Computed values

Crystal  Case  Method  Remark  Desorption energy of the etching product [eV]
fluorinated monoclinic ZrO2(-111), with 18.0 F per nm²  reaction Zr(OiPr)* + 3 F* → Zr vacancy + ZrF3(OiPr)(g) at a top Zr atom (originally bonded to 6 F; already out on the surface, 6.4 Å from its lattice site), in a rebuilt form of the surface, 1.33 nm² cell  ωB97M-V//r²SCAN+rVV10  not checked against measurements; includes a rearrangement of the surface; the surface has many rebuilt forms, and lower ones may exist; the surface is metastable, as it has a lower form  2.86